DFT results

Formula  Space group  Theory  Theoretical band gap [eV]
ordered Mg0.5Hg0.5GeTe2  P2/m  DFT-HSE06  0.00